First-principles data

Within PBE0-D3(BJ)//ωB97X-D3(BJ), dissociative ionization of gaseous CF2ClCF2Cl into CF2ClCFCl + F⁺ + 2 e⁻ by electron impact (parent molecule: 1,2-dichlorotetrafluoroethane) is found to have a thermochemical reaction threshold ΔE(0 K) of 22.17 eV.